revPBE gives Ag_Co (16-fold site) in cobalt in Fd3̄m, no. 227 (site fraction 1/24) (remark: doubtful: it includes the strain energy of another functional's geometry) a substitution energy E_sub of 0.91 eV.